RPBE gives HfNiGe₂ (Pmc2₁) (+1% biaxial strain in the (001) plane) a DOS within ~0.2 eV of EF of 0.559 states/eV per atom.
r2SCAN+D3(BJ) predicts that gray tin (Sn) (at 0.5 GPa) has a DOS within ~0.2 eV of EF of 0.021 states/eV per atom.
r²SCAN gives TaW (Cmmm) a DOS within ~0.2 eV of EF of 0.750 states/eV per atom and a mean magnitude of the group velocity on the Fermi surface of 6.297 10⁵ m/s.
GGA-PBE gives Pd₂GeSi (P4mm) (+1.5% shear strain between [110] and [001]) a DOS within ~0.2 eV of EF of 0.253 states/eV per atom, a mean magnitude of the group velocity on the Fermi surface of 7.310 10⁵ m/s, an elastic strain energy of 0.671 meV atom⁻¹ and a shear component of the stress tensor of 0.915 GPa.
PW91 predicts that fluorite-type CuAl2 (Fm-3m) has a DOS within ~0.2 eV of EF of 0.284 states/eV per atom and a mean magnitude of the group velocity on the Fermi surface of 11.34 10⁵ m/s.
optB86b-vdW predicts that a sheet of HfPtS2Te2 (+3% uniaxial strain in its plane, at right angles to a shortest lattice vector, other dimensions held) (remark: doubtful) has a DOS within ~0.2 eV of EF of 0.215 states/eV per atom.
GGA-PBE predicts that NaS (Pm-3m) has a DOS within ~0.2 eV of EF of 0.935 states/eV per atom, a mean magnitude of the group velocity on the Fermi surface of 4.789 10⁵ m/s and an energy relative to the P-62m phase of 378.6 meV atom⁻¹.
GGA-PBEsol gives AgCuCo (P3m1) (remark: not the ground state) a DOS within ~0.2 eV of EF of 0.870 states/eV per atom, a mean magnitude of the group velocity on the Fermi surface of 3.694 10⁵ m/s, a spin polarization near the Fermi level of -63.93 %, a maximum atom-resolved spin moment of 1.637 μB, an isotropically averaged Drude plasma energy of 6.630 eV and a bare in-plane plasma frequency ωp,ab of 6.656 eV.
GGA-PBEsol predicts that TaAl (C2/m) has a DOS within ~0.2 eV of EF of 0.547 states/eV per atom.
rSCAN predicts that Ta2WGe6 (C222) (-4.5% uniaxial strain along [100]) has a DOS within ~0.2 eV of EF of 0.283 states/eV per atom.
r²SCAN predicts that CrS2 (P-3m1) has a DOS within ~0.2 eV of EF of 0.479 states/eV per atom, a mean magnitude of the group velocity on the Fermi surface of 4.118 10⁵ m/s, a spin polarization near the Fermi level of 67.83 % and a maximum atom-resolved spin moment of 2.554 μB.
LDA+SOC predicts that TaWS₃Se (P3m1) (+2% biaxial strain in the (0001) plane) has a DOS within ~0.2 eV of EF of 0.398 states/eV per atom.
r²SCAN gives RbAu5 (P6/mmm) a DOS within ~0.2 eV of EF of 0.213 states/eV per atom.
GGA-PBE gives B2 NiAl a DOS within ~0.2 eV of EF of 0.410 states/eV per atom and a mean magnitude of the group velocity on the Fermi surface of 7.413 10⁵ m/s.
SCAN gives Sn2GePb (Pmm2) a DOS within ~0.2 eV of EF of 0.139 states/eV per atom.
DFT-LDA gives Sc6GaC2Bi (P4/mmm) (+3% uniaxial strain along [001]) a DOS within ~0.2 eV of EF of 0.496 states/eV per atom, an elastic strain energy of 10.85 meV atom⁻¹ and a uniaxial stress (tension positive) of 6.393 GPa.
AM05 gives BaSrRu₂O₆ (Imm2) (+1% biaxial strain in the (001) plane) a DOS within ~0.2 eV of EF of 0.522 states/eV per atom, a spin polarization near the Fermi level of -18.44 % and a maximum atom-resolved spin moment of 1.176 μB.
GGA-PBE gives Ta₂MoC₃ (I4/mmm) (-3% uniaxial strain along [100]) a DOS within ~0.2 eV of EF of 0.381 states/eV per atom, an elastic strain energy of 15.51 meV atom⁻¹ and a uniaxial stress (tension positive) of -15.13 GPa.
r²SCAN gives Co₂InSb (P2₁) (+1.5% uniaxial strain along [001], other dimensions held) (remark: doubtful: the average over energy may be far from the value at the Fermi level itself, and can even change the other way) a DOS within ~0.2 eV of EF of 0.576 states/eV per atom.
DFT-LDA predicts that Pb₂HfNbO₆ (P4/mmm) (-1% uniaxial strain along [100]) has a DOS within ~0.2 eV of EF of 0.348 states/eV per atom, an elastic strain energy of 1.463 meV atom⁻¹ and a uniaxial stress (tension positive) of -3.476 GPa.
WC gives Heusler MnCo₂Sb (remark: doubtful) a DOS within ~0.2 eV of EF of 0.552 states/eV per atom and a spin polarization near the Fermi level of -16.97 %.
r²SCAN gives BaCaFeNbO₆ (F-43m) (on the lattice of SrCaFeNbO6) a DOS within ~0.2 eV of EF of 0.555 states/eV per atom, a spin polarization near the Fermi level of -52.53 % and a maximum atom-resolved spin moment of 1.845 μB.
LAK gives ZrSb₂O (Cmmm) a DOS within ~0.2 eV of EF of 0.547 states/eV per atom.
GGA-PBE predicts that a 2D sheet of MoPtS₄ has a DOS within ~0.2 eV of EF of 0.730 states/eV per atom.